Computed values

Crystal  Space group  Method  Remark  Energy of formation [eV/atom]
intermetallic Nb$_2$CrFe$_3$  No. 194  PBEsol  -  -0.2
Sr$_3$As$_2$P  No. 189  HSE06  -  -1.2
LaRhGa4Ge2  P4/mmm  PET-OMat-S (machine-learned potential)  -  -0.5
Mg3IrAu2  P4/mmm  r2SCAN+SOC  doubtful: it includes the strain energy of another functional's geometry  -0.5